Within r2SCAN meta-GGA, Ru7V6 (R-3m, no. 166) (uniaxially strained by +1.5% along [0001]) is found to have a cell length a of 4.738 angstrom, a c-axis lattice parameter of 27.04 angstrom, a ρ of 9.602 g/cm^3, an average nearest-neighbour interatomic distance of 2.486 angstrom, a shortest Ru nearest-neighbour distance of 2.389 angstrom and a longest Ru–neighbour distance in the first coordination sphere of 2.988 angstrom. Within r2SCAN meta-GGA, AlB2As3 (P6_3mc, no. 186) is found to have a cell length a of 3.562 angstrom, a c-axis lattice parameter of 18.14 angstrom, a ρ of 4.556 g/cm^3 and an average nearest-neighbour interatomic distance of 2.142 angstrom.